HfZr₃Co₄Fe₄In₄ (P4̄3m, #215) was studied in MACE-MPA-0 (machine-learned potential), where its bulk modulus K equals 127 GPa.
Within rVV10, Kr (Fm3̄m, #225) (at 6 GPa) is found to have a me* of 0.34 m₀. Measurements on Kr (solid, Fm-3m) at ambient pressure find an electron mass of 0.5 m_e (from Wannier series of methyl iodide impurity, impurity absorption spectra).
Within PBEsol, SrMg4Ge3 (P4/mmm) is found to have a second-order elastic constant C33 of 99.18 GPa, a second-order elastic constant C44 of 39.64 GPa, a Poisson's ratio (Hill) of 0.207, a speed of sound (longitudinal, polycrystalline) of 5.184 km/s, a polycrystalline transverse sound velocity of 3.151 km/s and an elastic Debye temperature θD of 367.8 K.
Within PBEsol, Fe₅GaZn₂ (P4/mmm, #123) is found to have a ΔEf of -0.05 eV atom⁻¹.
Within HSE12s, PtAgIr6 (P4/mmm) is found to have an electronic density of states near the Fermi level (within about 0.2 eV) of 1.052 states/eV per atom, a polycrystalline shear modulus in the Voigt-Reuss-Hill approximation of 141.0 GPa, an E_Hill of 370.1 GPa, a second-order elastic constant C11 of 494.1 GPa, a second-order elastic constant C12 of 253.5 GPa and a second-order elastic constant C13 of 246.4 GPa.
Within HSE06, Cu₃AsSSe₃ (Cm, #8) is found to have a calculated band gap of 0.00 eV.
Mn₅AlSi₄ (P4/mmm, #123) was studied in PBEsol+DMFT, where its max. long-lived d moment (PM state) equals 2.059 μ_B and its largest instantaneous d-shell moment m_inst equals 2.649 μ_B.
Within vdW-DF-cx, Ba₃Nb₂TiO₉ (P3̄m1, #164) is found to have an electronic density of states near the Fermi level (within about 0.4 eV) of 0.235 states/eV per atom.